First-principles data

PBEsol ΔSCF on r²SCAN geometries run on monoclinic ZrO2(010) between TiN(001) electrodes with 5.5 more O per nm², added O atom (bonded to 1 Ti at 1.76 Å and 1 Zr at 2.00 Å with an angle of 135°; 1.8 Å into the monoclinic ZrO2(010) from the electrode's outer plane) at interstitial O (1.8 Å into the monoclinic ZrO2(010) from the electrode's outer plane) in a stack (remark: atoms' shifts narrowly missed their lab check; one small model of the interface; includes a wider rearrangement of the stack; the oxide's binding energies are probably too high) finished: binding energy of the oxygen 1s core level from the Fermi energy, calibrated using one experimental line = 529.50 eV
r²SCAN+rVV10 run on otherwise clean Si(001)-2×1 with one P atom substituted at the nearest equivalent top-layer site that is not bonded to the site, reaction Cl* + H* → HCl(g) (recombinative desorption) at the two atoms of one dimer (Si-Cl and Si-H), surface cell area 2.36 nm² (remark: not checked against measurements) finished: net reaction energy to the desorbed, separated products = 2.95 eV
ωB97M-V/SMD//B3LYP-D4 with no outer waters run on [Zn(C5H7O2)(H2O)4]+ (solvent: water), octahedral, singlet, ligand bound by 2 carbonyl O; ligand, in any protonation state: acetylacetonate finished: energy of the highest occupied molecular orbital = -8.770 eV, ε_LUMO (orbital may be diffuse) = 0.451 eV, implicit solvation energy = -291.3 kJ mol⁻¹, dipole moment (origin at the center of mass) = 7.46 D
r²SCAN + Boltzmann transport with a constant mean free path run on HfVP (space group Pnma), r2SCAN structure, axes b < a < c (remark: this method missed its lab check; a component's sign depends on the scattering that is assumed; the bands' parts of the mean Hall coefficient nearly cancel, so unequal scattering could change even its sign) finished: 295 K ordinary Hall coeff. (low field, B along a, − for electrons, + for holes) = 0.742 ×10⁻¹⁰ m³/C, low-field Hall coefficient R0 for H ∥ b at T = 295 K = 2.21 ×10⁻¹⁰ m³/C, ordinary weak-field Hall coefficient at 295 K with the field along the c axis (negative for electron-like carriers) = -5.58 ×10⁻¹⁰ m³/C, orientation-averaged normal Hall coefficient at 295 K (low field, negative for n-type conduction) = -0.877 ×10⁻¹⁰ m³/C